Simulation summary

We ran r2SCAN+rVV10 on In₂Te₄V (space group P3̄m1) and found that its layer exfoliation energy is 15.5 meV Å⁻², its exfoliation energy E_exf is 36 meV per atom and its single-layer ionization energy (IE) is 4.50 eV. When a (110)-oriented surface of Cs₃O₃Sb (space group P2₁3) (terminated by O over CsO₂, from the bulk band edges) is calculated with r2SCAN+rVV10, the electron affinity (EA) is 0.5 eV. We ran DFT-r2SCAN on a randomly mixed alloy of GdₓY₁₋ₓAlO₃ (x = 0.875) (space group Pnma) and found that its V/N is 10 Å³ per atom. We ran r2SCAN with HSE06 band edges on substitutional yttrium on the thorium site (Y_Th) in F₆Rb₂Th (space group P6̄2m) (remark: further charges may be stable) and found that its unpaired-spin count for q = 0 is 1 and its unpaired-spin count for q = -1 is 0.00. When a randomly mixed alloy of MoₓW₁₋ₓS₂ (x = 0.897) (space group R3m) is calculated with r2SCAN+rVV10, the formation energy per atom is -1.0 eV per atom. When interstitial Ti in rhombohedral BaTiO3 (space group R3m) is calculated with r2SCAN with HSE06 band edges (remark: further charges may be stable), the unpaired-spin count for q = +4 is 0.00, the unpaired-spin count for q = +3 is 1 and the unpaired-spin count for q = +2 is 0.00. When a (101)-oriented surface of Ru₂Sc₃Sn (space group P4/mmm) (terminated by Ru over Sc) is calculated with DFT-r2SCAN, the outward relaxation of surface Ru atoms relative to the slab center is -0.38 angstrom. We ran DFT-r2SCAN on the (010) surface of Ca2Al3Si4 (space group Cmc21) (ending in Al over 2 Si) and found that its surface formation energy is 0.8 J m-2. When a (101̄1)-oriented surface of NbS₂Sn (space group P6₃/mmc) (terminated by a half-occupied layer of Sn over S) is calculated with DFT-r2SCAN, the surface formation energy is 1.1 J m-2. We ran r2SCAN+rVV10 on InS₂Tl₃ (space group C2/m) and found that its formation energy per atom is -0.4 eV per atom. When the (11-20) surface of Co2Sn3Te3 (space group R-3) (ending in half a plane of Te over 2 Sn) is calculated with DFT-r2SCAN, the WF is 4.7 eV. We ran r2SCAN+rVV10 on the (001) surface of Ag2InGaTe4 (space group I-4) (ending in half a plane of Te over AgIn, from the bulk band edges) and found that its ionization potential is 4.7 eV. We ran DFT-HSE06 on the vacancy–niobium complex (V_Sn–Nb_Sn) in tetragonal rutile O₂Sn (remark: the host may rearrange around Nb_Sn–v_Sn(0); Nb_Sn–v_Sn can rearrange into a lower defect) and found that its metastable (0/-) defect level above the top of the valence band is 2.17 eV and its metastable (0/-) defect level below the bottom of the conduction band is 0.67 eV. We ran r2SCAN with HSE06 band edges on Co on Zr's site in monoclinic ZrO2 (space group P21/c) (in the growth that favours it most) and found that its E_form (E_F at midgap) is 1.39 eV. When the oxygen self-interstitial (Oᵢ) in ordered Mg₀.₅Cd₀.₅O (space group R3m) (defect formation energy minimized over growth conditions) is calculated with r2SCAN with HSE06 band edges (remark: further charges may be stable), the E_form (E_F at midgap) is 2.04 eV. When a neutral tantalum vacancy (V_Ta) in C40 Si₂Ta (space group P6₂22) (μ_Ta at the Ta-rich limit) is calculated with DFT-r2SCAN, the E_f is 3.5 eV.